Compound	Symmetry	Theory	Remark	Result
SrCu2AlSi	Imm2	r2SCAN	-	elastic constant (C11) 153 GPa; elastic constant (C12) 24.9 GPa; elastic constant (C13) 60.8 GPa; elastic constant (C22) 154 GPa; elastic constant (C23) 54.6 GPa; elastic constant (C33) 128 GPa
Rh5ZrHf4	P4/mmm	r2SCAN	elastically unstable	elastic constant (C11) 180 GPa; elastic constant (C12) 194 GPa; elastic constant (C13) 153 GPa; elastic constant (C33) 240 GPa; elastic constant (C44) 40.4 GPa; elastic constant (C66) 54.3 GPa